Relaxed structures from a DFT study of an ordered monolayer of the carboxylic acid C12H22O2 (R-COOH → RCOO* + H*, R = undec-10-enyl, H* on a surface anion) on bare rutile SnO2(110)

They can include metastable forms, forms that only their symmetry keeps from distorting, and reference structures, such as a clean host or a free molecule. Many lattices were held, and may come from another functional. Learned potentials proposed many of the starting structures, and made any amorphous part.

A slab (12 C, 22 H, 34 O and 16 Sn atoms), relaxed in rev-vdW-DF2 with the first 24 atoms held:
84
Lattice="5.2423 3.6658 0 -3.8451 5.4987 0 0 0 48" pbc="T T F"
O 0.697 4.582 1
O 3.318 6.415 1
Sn -0.614 3.666 2.164
Sn 2.007 5.498 2.164
O 0.594 1.937 2.285
O 3.216 3.77 2.285
O -1.823 5.394 2.286
O 0.799 7.226 2.286
Sn 2.619 1.833 2.57
Sn 5.24 3.666 2.57
O 0.697 4.582 3.616
O 3.318 6.415 3.616
O 2.619 1.833 4.556
O 5.24 3.666 4.556
Sn 0.696 4.582 5.634
Sn 3.317 6.415 5.634
O 0.139 2.589 5.745
O 2.76 4.421 5.745
O -1.367 4.743 5.744
O 1.254 6.576 5.744
Sn 1.308 0.917 5.898
Sn 3.93 2.749 5.898
O 2.619 1.833 7.166
O 5.24 3.666 7.166
O 0.695 4.605 7.768
O 3.297 6.421 7.773
O 0.562 1.995 9.142
Sn -0.619 3.672 9.066
Sn 2.001 5.507 9.115
Sn -0.009 0.014 9.238
O 3.171 3.818 9.187
O -1.792 5.355 9.196
O 0.819 7.187 9.222
Sn 2.606 1.839 9.278
O 0.68 4.554 10.434
O -1.888 2.749 10.451
O -0.021 0.085 11.264
O 2.545 1.854 11.369
O 1.243 6.6 12.353
O 2.724 4.431 12.522
Sn 0.686 4.621 12.492
Sn 3.298 6.425 12.527
Sn 3.947 2.788 12.619
Sn 1.235 0.908 12.71
O -1.359 4.742 12.686
O 0.116 2.658 12.775
O 1.359 9.125 13.946
O -1.209 7.322 14.044
O 0.905 5.106 14.627
O 2.91 6.246 14.648
H -0.744 6.645 14.586
C 1.878 5.732 15.202
H -2.454 4.848 16.124
H 0.421 7.633 16.285
H -0.293 1.029 16.622
C 1.735 5.926 16.687
C 1.196 7.337 17.016
C -2.981 4.762 17.091
H 1.041 5.158 17.055
H 1.905 1.984 17.23
H 2.72 5.786 17.162
C 0.244 0.604 17.491
H -2.228 4.464 17.848
C 1.25 1.615 18.042
H 0.002 3.385 17.997
H 0.687 7.28 17.995
H 4.727 4.08 18.276
C 0.578 2.799 18.74
H 2.351 4.041 18.775
H -1.93 6.605 18.768
H 0.319 5.48 19.316
H -0.166 2.414 19.465
C 1.559 3.712 19.475
H 2.661 6.195 20.016
C 0.887 4.938 20.095
H -2.886 4.931 20.249
H 2.08 3.134 20.262
C 1.885 5.906 20.749
H 0.139 4.614 20.844
C 1.549 8.39 20.959
C 1.229 7.137 21.297
H 4.873 3.753 21.38
H 2.408 5.368 21.566
H 0.414 6.969 22.014
